First-principles data

intermetallic Dy$_2$NiSn$_6$ in Cmmm, No. 65 | r²SCAN | E$_f$: -0.49 eV per atom
intermetallic Co$_5$Ni$_2$Pt in Pmmn, No. 59 | r²SCAN | E$_f$: -0.04 eV per atom
intermetallic Zr$_2$Ni$_4$InAl in P$\bar{3}$m1, No. 164 | r²SCAN | E$_f$: -0.52 eV per atom
PdTi4S8 in F-43m | r²SCAN | E$_f$: -1.37 eV per atom
LaSnSe in P4/nmm | r²SCAN+rVV10 | E$_f$: -1.56 eV per atom
intermetallic BaPtCu in P$\bar{6}$m2, No. 187 | r²SCAN | E$_f$: -0.51 eV per atom
SrCrTeO$_6$ in P312, No. 149 | r²SCAN | E$_f$: -2.06 eV per atom
cesium vanadium sulfide (Cs$_5$V$_2$S$_6$) in C2/c, No. 15 | r²SCAN+rVV10 | E$_f$: -1.40 eV per atom
intermetallic Ba$_2$CuAu$_3$Ga$_4$ in P$\bar{4}$m2, No. 115 | r²SCAN | E$_f$: -0.54 eV per atom
scandium bismuth phosphide (Sc$_3$BiP$_2$) in P6$_3$/mmc, No. 194 | r²SCAN | E$_f$: -1.41 eV per atom
calcium aluminum chromium oxide (Ca$_4$Al$_6$CrO$_{16}$) in I$\bar{4}$, No. 82 | r²SCAN | E$_f$: -3.13 eV per atom
intermetallic La$_3$Pd$_2$Cu in P4/mmm, No. 123 | r²SCAN | E$_f$: -0.55 eV per atom
intermetallic Sr$_6$RhAu$_3$ in P2$_1$/c, No. 14 | r²SCAN | E$_f$: -0.54 eV per atom
Sr2UNpN6 in C2/m | r²SCAN | E$_f$: -1.17 eV per atom
intermetallic V$_5$Ru$_2$ in C2/m, No. 12 | r²SCAN | E$_f$: -0.36 eV per atom
intermetallic Y$_2$Fe$_4$Co$_{13}$ in R3m, No. 160 | r²SCAN | E$_f$: -0.09 eV per atom
ScMnRu2 in P4/mmm | r²SCAN | E$_f$: -0.33 eV per atom
lanthanum manganese platinum germanide (La$_2$MnPt$_4$Ge$_3$) in P$\bar{4}$m2, No. 115 | r²SCAN | E$_f$: -1.00 eV per atom
(NH$_4$)$_4$(CO$_3$)(HCO$_3$)$_2$·H$_2$O in Fmm2, No. 42 | r²SCAN+rVV10 | E$_f$: -0.92 eV per atom
hafnium tantalum nitride (Hf$_3$Ta$_3$N) in Fd$\bar{3}$m, No. 227 | r²SCAN | E$_f$: -0.50 eV per atom
intermetallic RhZn$_3$ in I4/mmm, No. 139 | r²SCAN | E$_f$: -0.36 eV per atom
Rb2Se in Pnma | r²SCAN+rVV10 | E$_f$: -1.26 eV per atom
holmium gold fluoride (Ho$_2$Au$_5$F$_{21}$) in P$\bar{1}$, No. 2 | r²SCAN | E$_f$: -2.14 eV per atom
magnesium tin germanide (Mg$_8$Sn$_3$Ge) in Pm$\bar{3}$m, No. 221 | r²SCAN | E$_f$: -0.27 eV per atom
LiErO2 in I41/amd | r²SCAN | E$_f$: -3.23 eV per atom
intermetallic Hf$_4$GaAl in P4/mcc, No. 124 | r²SCAN | E$_f$: -0.39 eV per atom
monoclinic Rb2Hg2UBr6 in C2/m | r²SCAN+rVV10 | E$_f$: -1.39 eV per atom
cerium iridium aluminum hydride (CeIrAlH$_2$) in P6$_3$/mmc, No. 194 | r²SCAN | E$_f$: -0.74 eV per atom
PrMoO4Br in P-1 | r²SCAN | E$_f$: -2.62 eV per atom
C$_{18}$H$_{20}$N$_2$O$_4$S$_2$ in P$\bar{1}$, No. 2 | r²SCAN+rVV10 | E$_f$: -0.17 eV per atom
potassium sodium manganese chloride (K$_2$NaMnCl$_6$) in I4/m, No. 87 | r²SCAN+U+rVV10 | E$_f$: -1.84 eV per atom
intermetallic HfPd$_4$In$_3$ in I4/mmm, No. 139 | r²SCAN | E$_f$: -0.66 eV per atom